[HSE] bixbyite diindium trioxide, aluminum–gallium defect pair (Al_In–Ga_In), charge +1, spin 1/2, on the In site with 6 O at a mean 2.18 Å and the In site with 6 O at a mean 2.19 Å, about C1 symmetry, nucleus: In with 6 O at 2.09 to 2.36 Å, 4.77 Å from the atom with the most spin: e²Qq/h of ¹¹⁵In = -217 MHz, asymmetry parameter of the electric-field-gradient (EFG) tensor = 0.37, site spin magnetisation (Voronoi-cell integration) = 0.001 electrons, s-orbital spin population in the atom's PAW sphere = -0.002 electrons, d contribution to the site's PAW-sphere spin magnetisation = 0.002 electrons